Computed values

Q: What does PBEsol at r²SCAN's lattice give for Si incorporated on the In sublattice in zinc-blende indium phosphide (charge +1, Td symmetry) (remark: further local modes may be missing)?
A: The mean Si–P distance over 4 neighbors of the defect Si atom in a 64-site cell with one k-point is 2.323 Å.

Task: estimate the PBEsol at r²SCAN's lattice result for Si incorporated on the Ga sublattice in zinc-blende gallium phosphide (charge +1, Td symmetry).
Answer: mean Si–P distance over 4 neighbors of the defect Si atom in a 64-site cell with one k-point 2.293 Å